DFT results

* alpha-quartz SiO2 [P3221], interstitial Pt, charge +1, spin 1/2, about C2 symmetry, nucleus: O with 2 Si at 1.61 to 1.63 Å, 2.67 Å from the atom with the most spin, mean of 2 alike: DD-PBE0 on HSE06 geometries ¹⁷O A_iso -20.7 MHz, ¹⁷O anisotropic hfi parameter (A∥ − a)/2 -2.76 MHz, ¹⁷O quadrupole coupling constant -5.70 MHz, integrated spin magnetization in the atom's Voronoi volume 0.020 electrons
* monoclinic hafnium(IV) oxide [P2_1/c, #14], Ni_Hf center, charge +2, spin 1, about C1 symmetry, nucleus: O with 1 Ni at 2.01 Å and 3 Hf at 2.19 to 2.58 Å, 2.96 Å from the atom with the most spin: r²SCAN on HSE06 geometries (remark: a lower, rearranged state exists; in a test radical the isotropic part was over 25% off the all-electron value) ¹⁷O A_iso -9.11 MHz, ¹⁷O anisotropic hfi parameter (A∥ − a)/2 -7.34 MHz
* indium gallium zinc oxide [P2/m, #10], Au_Ga center, Ga and Zn ordered in rows, charge +1, spin 1/2, about Cs symmetry, nucleus: O with 2 Ga at 1.90 Å and 1 Zn at 2.02 Å, 2.64 Å from the atom with the most spin, mean of 2 alike: PBEsol on HSE06 geometries ¹⁷O A_iso -1.92 MHz, ¹⁷O anisotropic hfi parameter (A∥ − a)/2 -5.33 MHz, ¹⁷O quadrupole coupling constant 4.48 MHz, integrated spin magnetization in the atom's Voronoi volume 0.031 electrons
* α-Al2O3 [R-3c], vacancy of Al next to interstitial H, charge 0, spin 1, about C1 symmetry, nucleus: O with 4 Al at 1.86 to 2.05 Å, 4.7 Å from the atom with the most spin: r²SCAN on HSE06 geometries (remark: the ground state is unsure; in a test radical the isotropic part was over 25% off the all-electron value) ¹⁷O A_iso -17.4 MHz, ¹⁷O anisotropic hfi parameter (A∥ − a)/2 -12.4 MHz